Task: estimate the DD-r2SCANH result for ordered Cs1.5Rb0.25K0.25HgP [No. 8].
Answer: theoretical E_gap 1.70 eV

Q: What does HSE give for Bi2Al6Ti15As [No. 69] (in the unit cell of Ti15In6Bi2As)?
A: The theoretical E_gap is 0.00 eV.

Task: estimate the HSE result for BiZrEr [No. 129] (3 GPa).
Answer: theoretical E_gap 0.00 eV

Q: What does r2SCAN+rVV10 give for Sc2K2O2TeS [No. 25]?
A: The theoretical E_gap is 0.00 eV.

Q: What does r²SCAN give for In2NAs [P3m1]?
A: The theoretical E_gap is 0.00 eV.

Task: estimate the GGA-PBEsol result for AlPtCoTi [No. 216] (under uniaxial strain of -1.2% in the [001] direction).
Answer: theoretical E_gap 0.00 eV

Q: What does rVV10 give for carbon ditelluride [No. 60] (under biaxial strain of -0.8% in the (001) plane)?
A: The theoretical E_gap is 0.46 eV.

Q: What does HSE give for W2Ta3 [No. 12]?
A: The theoretical E_gap is 0.00 eV.